First-principles data

Formula & Case & Functional & Remark & Ea (from the adsorbed state) [eV] & Energy of the activated complex with the isolated reactants taken as zero [eV] & Reverse activation barrier Ea,r with respect to the adsorbed products [eV] \\
\hline
α-cristobalite SiO2(101) with 4.9 single silanols per nm² & reaction O-H* + SiCl4 + NH3 → O-SiCl3* + NH3·HCl (first ligand exchange), 1.63 nm² cell & r2SCAN+rVV10 & this method missed its lab check on barriers & 0.42 & -0.80 & 1.41 \\